We ran r²SCAN+rVV10 on ZrO2 in space group Pca2₁ (No. 29) ((101)-oriented film, -3% biaxial strain) and found that its average anion off-centring along the polar direction, relative to the fluorite sites is 0.312 angstrom and its average in-plane normal stress, (σ1 + σ2)/2, tension positive is -12.7 GPa.
When lanthanum-doped HfO2 in the polar Pca2_1 phase, La on 6.25% of cation sites with compensating V_O on 1.56% of O sites ((111) film, +2% epitaxial strain, one Hf30La2O63 SQS supercell) is calculated with r²SCAN+rVV10, the average anion off-centring along the polar direction, relative to the fluorite sites is 0.254 angstrom.
When polar orthorhombic (Pca21) HfO2 with Gd on 6.25% of the cation sites and compensating vacancies on 1.56% of the O sites ((111) film at -3% biaxial strain, one quasi-random Hf30Gd2O63 cell) is calculated with r²SCAN+rVV10, the average anion off-centring along the polar direction, relative to the fluorite sites is 0.284 angstrom.